SnIn2TeO8(0 1 0) surface (Cmmm), 10.5 Å film / r2SCAN+D3(BJ)-ATM / ionization potential: 7.63 eV